Simulation summary

| formula | symmetry | case | method | third-order force as a percentage of the second-order force for classical thermal displacements | percentage of the inverse lifetime of heat-carrying phonons due to four-phonon collisions | tunnelling contribution as a percentage of thermal conductivity |
|---|---|---|---|---|---|---|
| GaSnMoO6 | No. 102 | 600 K | r²SCAN+U | 19 | 8 | 13 |